Simulation summary

K4HgAs2 (R-3m)
functional: DFT-HSE06
magnetic moment per atom: 0.00 μ_B/atom

CsYTe2 (R-3m)
functional: DFT-r2SCAN
magnetic moment per atom: 0.00 μ_B/atom